Simulation summary

| compound | space group | system | method | remark | result | experiment |
|---|---|---|---|---|---|---|
| NaAlSiO₄ | I-4, no. 82 | ordered, space group I-4, 33% unlike pairs | r²SCAN | - | configurational energy relative to the ordered I-4 structure containing 100% unlike pairs 92.61 meV atom⁻¹ | - |
| InAlS₃ | Pm-3m, no. 221 | - | HSE06 | - | calculated energy gap 0.0 eV | - |
| NaPb₂GaO₄ | I-42m, no. 121 | using the NaCd₂GaO₄ cell parameters | HSE06 | - | calculated min. direct gap 2.063 eV | - |
| TiNbMoCo | Imm2 | - | LDA | - | near-Fermi-level density of states (DOS, window half-width ≈ 0.2 eV) 1.173 states/eV per atom; average band velocity magnitude at EF 2.802 10⁵ m/s | - |
| Rb2ZnS2 | Ibam | - | HSE06 | doubtful: it includes the strain energy of another functional's geometry | formation enthalpy -1.1 eV atom⁻¹ | - |
| Nb₂Ru | I4/mcm, no. 140 | - | SevenNet-l3i5 (machine-learned potential) | - | Hill shear modulus 9.06 GPa; Young's modulus E in the Hill approximation 26.73 GPa; stiffness matrix element C11 215.9 GPa; stiffness matrix element C12 208.7 GPa; stiffness matrix element C13 152.5 GPa; stiffness matrix element C33 198.8 GPa | - |
| Cu6Pb | R-3m | - | r2SCAN+SOC | - | near-Fermi-level density of states (DOS, window half-width ≈ 0.2 eV) 0.296 states/eV per atom | - |
| NaLaNi₆O₈ | R-3, no. 148 | - | PBE+U | - | cell volume per atom 12 Å³ per atom | - |
| C₁₄H₁₄Cl₂HgN₂O | P-1, no. 2 | pressure: 3 GPa | vdW-DF3-opt1 | - | calculated min. direct gap 2.136 eV | - |
| Ba₃Au₂Zn₂P₄ | P-3m1, no. 164 | - | optB88-vdW | doubtful: it includes the strain energy of another functional's geometry | formation enthalpy -0.9 eV atom⁻¹ | - |
| NpNi₂Si₂ | I4/mmm, no. 139 | - | GGA-PBEsol | - | lattice constant a 3.868 Å; calculated density 9.479 g/cc; mean nearest-neighbor separation 2.424 Å; shortest Si nearest-neighbour distance 2.284 Å; d_max from Si to its first coordination shell 2.377 Å | a = 3.935, c = 9.466 Å (ThCr2Si2 type) |
| Au₄Zn₂Al | I4/mmm, no. 139 | (001)-plane biaxial strain: +0.8% | GGA-PBEsol | doubtful | strain energy Es 0.368 meV atom⁻¹ | - |